DFT results

Task: estimate the B3LYP-D4/C-PCM with no outer waters result for the monoanion [TiF₃(OH)₂]⁻ in water solution (TBPY-5 geometry, singlet spin state).
Answer: length of the shortest Ti–F bond 1.842 Å, maximum Ti–F bond length 1.873 Å and Ti–OH bond length 1.854 Å